First-principles data

harmonic transition-state theory on RPBE//rev-vdW-DF2 run on decomposition of chemisorbed or physisorbed CH3OH to surface-bound CH2OH and H on Al/Sc-terminated Al3Sc(111) finished: log10 of the forward rate constant in s⁻¹ (200 °C) = -3.6, log10 of the forward rate constant in s⁻¹ (300 °C) = -0.9, log10 of the forward rate constant in s⁻¹ (400 °C) = 1.0, log10 of the backward rate constant in s⁻¹ (300 °C, per site at unit coverages) = 2.4, log10 of the reaction probability per collision from the gas (300 °C) = -13.4
harmonic transition-state theory on r²SCAN+rVV10//rev-vdW-DF2 run on reaction P2* → 2 P* on Si-terminated MnP-type RhSi(011) (axes b < a < c) (remark: the same calculation in rev-vdW-DF2 missed its lab check on barriers) finished: log10 of the forward rate constant in s⁻¹ (200 °C) = 8.9, log10 of the forward rate constant in s⁻¹ (300 °C) = 9.7, log10 of the forward rate constant in s⁻¹ (400 °C) = 10.2, log10 of the backward rate constant in s⁻¹ (300 °C, per site at unit coverages) = 6.1
harmonic transition-state theory on rev-vdW-DF2 run on hydrogen transfer from cyclo[C(CH2)CCHCHCH]* to the Sc/Si-terminated ScSi(010) surface (forming cyclo[C(CH2)CCCHCH]* + H*, axes c < a < b) (remark: this method missed its lab check on barriers) finished: log10 of the forward rate constant in s⁻¹ (200 °C) = -0.5, log10 of the forward rate constant in s⁻¹ (300 °C) = 1.9, log10 of the forward rate constant in s⁻¹ (400 °C) = 3.6, log10 of the backward rate constant in s⁻¹ (300 °C, per site at unit coverages) = 2.3
harmonic transition-state theory on rev-vdW-DF2 run on the reaction CH3CH2CH2* → CH3CH2CH* + H* on Ni(111) (remark: this method missed its lab check on barriers) finished: log10 of the forward rate constant in s⁻¹ (200 °C) = 9.8, log10 of the forward rate constant in s⁻¹ (300 °C) = 10.4, log10 of the forward rate constant in s⁻¹ (400 °C) = 10.8, log10 of the backward rate constant in s⁻¹ (300 °C, per site at unit coverages) = 7.2
harmonic transition-state theory on optB88-vdW//rev-vdW-DF2 run on CH3CO* fragmentation step giving CH3* + CO* on an Co(0001) slab (remark: the same calculation in rev-vdW-DF2 missed its lab check on barriers) finished: log10 of the forward rate constant in s⁻¹ (200 °C) = 4.8, log10 of the forward rate constant in s⁻¹ (300 °C) = 6.4, log10 of the forward rate constant in s⁻¹ (400 °C) = 7.5, log10 of the backward rate constant in s⁻¹ (300 °C, per site at unit coverages) = 0.4
harmonic transition-state theory on optB88-vdW//rev-vdW-DF2 run on reaction NbH3Cp2* → NbH2Cp2* + H* on Si-terminated NbSi2(10-12) precovered with 4.9 I per nm², A = 2.05 nm² (remark: the same calculation in rev-vdW-DF2 missed its lab check on clean surfaces' barriers; the surface itself rearranges; the barrier may be far too high, as the path may not begin at the reactant's lowest pose; the layer rearranges into a higher form than its reference, and a lower one may exist; may be too fast, as any rise to the separated fragments isn't counted) finished: log10 of the forward rate constant in s⁻¹ (200 °C) = -8.2, log10 of the forward rate constant in s⁻¹ (300 °C) = -4.8, log10 of the forward rate constant in s⁻¹ (400 °C) = -2.4
harmonic transition-state theory on r²SCAN+rVV10//rev-vdW-DF2 run on the reaction CH3C(CH)CH3* → CH3C(C)CH3* + H* on Mo(110) (remark: the same calculation in rev-vdW-DF2 missed its lab check on barriers) finished: log10 of the forward rate constant in s⁻¹ (200 °C) = 9.8, log10 of the forward rate constant in s⁻¹ (300 °C) = 10.6, log10 of the forward rate constant in s⁻¹ (400 °C) = 11.1, log10 of the backward rate constant in s⁻¹ (300 °C, per site at unit coverages) = 4.8
harmonic transition-state theory on RPBE//rev-vdW-DF2 run on CH3CH2CH* → CH3CH2C* + H* on Si-terminated TiSi(210) (b < c < a) finished: log10 of the forward rate constant in s⁻¹ (200 °C) = 4.5, log10 of the forward rate constant in s⁻¹ (300 °C) = 6.1, log10 of the forward rate constant in s⁻¹ (400 °C) = 7.2, log10 of the backward rate constant in s⁻¹ (300 °C, per site at unit coverages) = 9.0
harmonic transition-state theory on RPBE//rev-vdW-DF2 run on CH3CH2CH2* → CH3CHCH2* + H* on Ru(10-15) finished: log10 of the forward rate constant in s⁻¹ (200 °C) = 12.2, log10 of the forward rate constant in s⁻¹ (300 °C) = 12.3, log10 of the forward rate constant in s⁻¹ (400 °C) = 12.4, log10 of the backward rate constant in s⁻¹ (300 °C, per site at unit coverages) = 6.9
harmonic transition-state theory on RPBE//rev-vdW-DF2 run on CH3C(CH2)NC(CH3)NC(CH2)CH2* → CH3C(CH)NC(CH3)NC(CH2)CH2* + H* on Cu(111) finished: log10 of the forward rate constant in s⁻¹ (200 °C) = 1.7, log10 of the forward rate constant in s⁻¹ (300 °C) = 3.7, log10 of the forward rate constant in s⁻¹ (400 °C) = 5.1, log10 of the backward rate constant in s⁻¹ (300 °C, per site at unit coverages) = 6.7
harmonic transition-state theory on RPBE//rev-vdW-DF2 run on scission of chemisorbed C2H5 into adsorbed CH3CH and adsorbed H on CsCl-type RuSi(110) with Ru/Si termination finished: log10 of the forward rate constant in s⁻¹ (200 °C) = 2.5, log10 of the forward rate constant in s⁻¹ (300 °C) = 4.2, log10 of the forward rate constant in s⁻¹ (400 °C) = 5.4, log10 of the backward rate constant in s⁻¹ (300 °C, per site at unit coverages) = 10.1
harmonic transition-state theory on optB88-vdW//rev-vdW-DF2 run on dissociation of adsorbed Ru(CO)5 into adsorbed Ru(CO)4 and CO on the Al-terminated RuAl(100) surface (remark: the same calculation in rev-vdW-DF2 missed its lab check on barriers) finished: log10 of the forward rate constant in s⁻¹ (200 °C) = 13.0, log10 of the forward rate constant in s⁻¹ (300 °C) = 13.1, log10 of the forward rate constant in s⁻¹ (400 °C) = 13.1, log10 of the backward rate constant in s⁻¹ (300 °C, per site at unit coverages) = 6.4, log10 of the reaction probability per collision from the gas (300 °C) = 0.0
harmonic transition-state theory on RPBE//rev-vdW-DF2 run on SiN(C(CH3)(NCH3))(CH3)* → Me-amd* + Si* on Rh(111), Me-amd: N,N'-dimethylacetamidinate finished: log10 of the forward rate constant in s⁻¹ (200 °C) = 5.3, log10 of the forward rate constant in s⁻¹ (300 °C) = 6.6, log10 of the forward rate constant in s⁻¹ (400 °C) = 7.5, log10 of the backward rate constant in s⁻¹ (300 °C, per site at unit coverages) = 8.1
harmonic transition-state theory on optB88-vdW//rev-vdW-DF2 run on surface decomposition of SiCH3* to CH3* + Si* on the Al termination of θ-CuAl2(001) (remark: the same calculation in rev-vdW-DF2 missed its lab check on barriers) finished: log10 of the forward rate constant in s⁻¹ (200 °C) = 3.5, log10 of the forward rate constant in s⁻¹ (300 °C) = 5.1, log10 of the forward rate constant in s⁻¹ (400 °C) = 6.2, log10 of the backward rate constant in s⁻¹ (300 °C, per site at unit coverages) = 3.2
harmonic transition-state theory on RPBE//rev-vdW-DF2 run on dissociation of adsorbed CH3NCH2 into CH2NCH2* and H* on Si-terminated t-MoSi2(112) (tetragonal) finished: log10 of the forward rate constant in s⁻¹ (200 °C) = 6.7, log10 of the forward rate constant in s⁻¹ (300 °C) = 7.8, log10 of the forward rate constant in s⁻¹ (400 °C) = 8.5, log10 of the backward rate constant in s⁻¹ (300 °C, per site at unit coverages) = 4.1, log10 of the reaction probability per collision from the gas (300 °C) = -3.3
harmonic transition-state theory on RPBE//rev-vdW-DF2 run on bond scission in MoO2(NH)* to give MoO2* and NH* on a β-Mo2N(001) slab terminated by Mo and N atoms finished: log10 of the forward rate constant in s⁻¹ (200 °C) = 2.1, log10 of the forward rate constant in s⁻¹ (300 °C) = 4.0, log10 of the forward rate constant in s⁻¹ (400 °C) = 5.3, log10 of the backward rate constant in s⁻¹ (300 °C, per site at unit coverages) = 1.8